{"compound": "Ca2ZnMoO6", "space_group": "R3", "method": "DFT (r2SCAN)", "hole effective mass in the ab plane [mₑ]": 2.4, "m_h* (∥ c) [mₑ]": 2.2}
{"compound": "Ti4CN2", "space_group": "Cmcm", "method": "DFT (r2SCAN)", "real part of the dielectric function at 633 nm": -2.8, "imaginary part of the dielectric function at 633 nm": 19}
{"compound": "Nb2MoRu5B2", "space_group": "P4/mbm", "method": "DFT (r2SCAN)", "L* value": 81, "CIE 1976 a* coordinate": -1, "CIELAB yellow-blue coordinate b*": -2, "CIELAB chroma": 2}
{"compound": "Co6TaSc5", "space_group": "Immm", "method": "DFT (r2SCAN)", "spontaneous magnetization [T]": 0.17, "spin polarisation at the Fermi level [%]": 43}
{"compound": "ScLaSe2", "space_group": "R3m", "method": "DFT (r2SCAN)", "spectral extent of optical hyperbolicity [eV]": 0.00, "⟨ε_2^inter⟩ (800–2500 nm)": 35}
{"compound": "C10H8Cl4O6Pb", "space_group": "C2/c", "method": "hybrid DFT (HSE06)", "calculated band gap [eV]": 4.68}
{"compound": "BiSr2SbO6", "space_group": "P2_1/c", "system": "antimony-121 Mössbauer spectra", "method": "DFT (r2SCAN)", "chemical isomer shift of antimony with respect to InSb [mm/s]": 7.60, "electric quadrupole interaction parameter eQV_zz for antimony [mm/s]": 0.44, "V_zz(Sb) [×10²¹ V/m²]": 1.01, "η of the EFG at Sb": 0.99}
{"compound": "Ir6VTi", "space_group": "P4/mmm", "system": "iridium-193 Mössbauer spectra", "method": "DFT (r2SCAN)", "average Mössbauer isomer shift (IS) referenced to iridium metal [mm/s]": 0.72}